Simulation summary

formula  space group  case  functional  remark  result  experiment
Al2Ni2Y (100)  I4/mmm, No. 139  7.9 Å slab  vdW-DF3-opt1  doubtful  near-Fermi-level density of states (DOS, window half-width ≈ 0.2 eV) 0.683 states/eV per atom  -
Bi3Zr4Y4Sb  Amm2, No. 38  -  PBEsol  -  formation energy from the elements -0.7 eV atom⁻¹  -
Ru2BaO6 (100)  Pbam, No. 55  9.0 Å slab  r²SCAN+D3(BJ)-ATM  -  near-Fermi-level density of states (DOS, window half-width ≈ 0.2 eV) 0.501 states/eV per atom  -
CsCl-type RhIn  Pm-3m  Si substituting for In, 1 in 16  r2SCAN  -  near-Fermi-level density of states (DOS, window half-width ≈ 0.4 eV) 0.509 states/eV per atom  -
Sc3Mn2IrSnGe2  Amm2  -  N12  -  net spin moment 0.5 μB/atom  -
SnAg2Se3 (010)  Cmc2_1, No. 36  3.7 Å slab  HSE06  -  computed lowest direct band-gap energy E_dir 1.838 eV  -
Ag3NaRa2Si2S8  P2, No. 3  -  HSE06  doubtful: it includes the strain energy of another functional's geometry  E_mix (ref. RaAg2SiS4 and RaNa2SiS4, both I222) -0.459 meV atom⁻¹  -
Ni2Fe (001)  Cmcm, No. 63  8.7 Å slab  HISS  -  computed energy gap 0.0 eV  -
GeSc2Te4  I-4, No. 82  -  PET-MAD-S 1.6 (machine-learned potential)  -  elastic stiffness coefficient c44 6.31 GPa; Hill-averaged Poisson ratio 0.381; longitudinal wave velocity of the polycrystalline aggregate 2.484 km/s; transverse sound velocity v_t of the polycrystalline aggregate 1.091 km/s; Debye temperature Θ_D from the average sound velocity 109.5 K  -
τ4-Al3FeSi2  Pbcn, No. 60  Bi_{Si} center, substituted fraction x = 1/8  PET-OMat-S (machine-learned potential)  -  ΔE_sub 1.9 eV  -
InLa2Ge  Amm2, No. 38  V_{Ge}^0 center, 28-atom simulation cell, with respect to the elemental phases  PBEsol  -  formation energy 2.7 eV  -
Nb2Si3C5  P3m1, No. 156  Sb_{Si} center (site 3 of 3), doped with 16.7% antimony  WC  -  near-Fermi-level density of states (DOS, window half-width ≈ 0.4 eV) 0.284 states/eV per atom  -
Zn2CdSSe2  Cm, No. 8  -  SevenNet-l3i5 (machine-learned potential)  -  mean atomic volume 24 A^3/atom  -
Au2La  -  (110) surface slab, ≈8-Å-thick layer  BLYP  -  work function φ 2.8 eV  -
Zn2Co3Nb2 (0001)  R-3m, No. 166  19.0 Å slab  PBEsol  -  work function φ 4.6 eV  -
Ba6Os2N6O  R-3  neutral O interstitial, 30-atom cell  r2SCAN  -  near-Fermi-level density of states (DOS, window half-width ≈ 0.4 eV) 0.334 states/eV per atom; highest spin magnetic moment among all atomic sites 0.422 μB  -
SnWS2Se2  P-6m2, No. 187  In_{Sn} center, substituted fraction x = 1/4  r²SCAN+D3(BJ)  -  near-Fermi-level density of states (DOS, window half-width ≈ 0.4 eV) 0.242 states/eV per atom  -
AuPd2Ta  Fmmm, No. 69  -  r2SCAN  -  near-Fermi-level density of states (DOS, window half-width ≈ 0.4 eV) 0.554 states/eV per atom; arithmetic mean of the Voigt and Reuss shear moduli 77.17 GPa; aggregate Young's modulus Y (VRH) 207.5 GPa; Hill-averaged Poisson ratio 0.344; longitudinal wave velocity of the polycrystalline aggregate 4.575 km/s; transverse sound velocity v_t of the polycrystalline aggregate 2.229 km/s  -
Al7Rh2Ru5  P2/m, No. 10  Co_{Rh} center, substituted fraction x = 1/4  r2SCAN  -  near-Fermi-level density of states (DOS, window half-width ≈ 0.4 eV) 0.585 states/eV per atom  -
ScCoH3  Cmcm  (100) surface, 6.9 Å film  PBEsol  -  slab thickness between the outermost nuclei 5.674 Å; smallest interatomic separation 1.548 Å  -
LaNiAl  P21/c  Si substituting for Al, 1 in 8  r2SCAN  -  near-Fermi-level density of states (DOS, window half-width ≈ 0.4 eV) 0.546 states/eV per atom  -
Cd2Zn3Te5  Cm  -  HSE06  -  computed widest DOS gap near the Fermi level E_F 1.836 eV; computed energy gap between occupied and unoccupied states 1.836 eV  Cd0.4Zn0.6Te (alloy, zinc blende, F-43m): optical gap = 1.7 eV (film, direct; thermally evaporated, annealed at 400 C in Ar, UV-VIS-NIR spectroscopy)
FeMnBaAs2 (100)  I-4m2, No. 119  5.9 Å slab  r2SCAN  -  work function φ 3.3 eV  -
In4Cu3AgTe8  P1, No. 1  Ni_{Cu} center (site 1 of 3), substituted fraction x = 1/6  r2SCAN  -  M_tot per cell 1 μB; highest spin magnetic moment among all atomic sites 0.849 μB  -
InCu2Zr  -  (110) surface slab, ca. 9 Å thick, outermost copper exchanged for cobalt  PBEsol  doubtful  highest spin magnetic moment among all atomic sites 0.146 μB  -
CrTi2Zr2N5 (110)  I4mm, No. 107  8.7 Å slab  HSE06  not the ground state  computed energy gap 0.0 eV  -
MoNb2Hf (110)  P4/mmm, No. 123  6.8 Å slab  LDA  -  near-Fermi-level density of states (DOS, window half-width ≈ 0.2 eV) 1.231 states/eV per atom  -
La5NS4  R-3m, No. 166  -  HSE06  -  near-Fermi-level density of states (DOS, window half-width ≈ 0.2 eV) 0.380 states/eV per atom  -
In2Ge2O7  Fd-3m  Si substituting for Ge, 1 in 8  B3LYP  -  computed widest DOS gap near the Fermi level E_F 3.131 eV; computed energy gap between occupied and unoccupied states 3.131 eV  undoped In2Ge2O7 (C2/m): band gap = 4.43 eV
ordered Ga0.5Al0.25In0.25As0.5Sb0.5  C2/m, No. 12  -  OFR2  doubtful: it includes the strain energy of another functional's geometry  formation energy from the elements -0.1 eV atom⁻¹  -
Pd2HfP2 (11-20)  P-3m1, No. 164  5.8 Å slab  r2SCAN  -  near-Fermi-level density of states (DOS, window half-width ≈ 0.2 eV) 0.469 states/eV per atom  -
CuAu3Hf2 (110)  P4mm, No. 99  9.8 Å slab  r2SCAN  -  surface energy σ 1.2 J m⁻²  -